DFT results

| Crystal | Symmetry | Method | Result | observed |
|---|---|---|---|---|
| NaZn2GaO4 (sodium zinc gallium oxide) | Pmn21, #31 | r²SCAN | highest hole effective mass in any crystal direction 3.14 m_e; splitting between the top two valence bands at the VBM 0.03 eV; smallest splitting between the lowest and next conduction bands near the conduction band minimum 3.86 eV; minimum VB1–VB2 splitting over states near the VBM 0.01 eV | - |
| TiS2 (titanium sulfide) | R-3m, #166 | r²SCAN+D4 | m*_DOS,e 2.33 m_e; smallest splitting between the lowest and next conduction bands near the conduction band minimum 1.39 eV; m*e along the lightest axis 0.53 m_e; heaviest principal electron mass 2.06 m_e; energy of the next band above the CBM at the same k-point, relative to the CBM 1.49 eV; hole density-of-states effective mass 0.83 m_e | TiS2 (C6 (CdI2 type), P-3m1): electron mass 1.5 m_e (9e+20 carriers per cm³, 298 K, n-type, slightly Ti-rich) |
| Hg2IP | P-4m2, #115 | r²SCAN | mass density 7.17 g/cm3; energy relative to competing phases 94 meV atom⁻¹; cohesive energy of the solid 1.50 eV/atom | - |
| Cs2ZnH4 (cesium zinc hydride) | Pnma, #62 | r²SCAN+rVV10 | mass density 3.87 g/cm3; energy relative to competing phases -48 meV atom⁻¹; cohesive energy of the solid 2.16 eV/atom | - |